First-principles data

## chalcopyrite ZnSiP2
r2SCAN results
density: 3.41 g/cm³
energy above competing phases: -156 meV/atom
cohesive energy: 3.63 eV/atom
expt.: density = 3.39 g/cm³ (X-ray)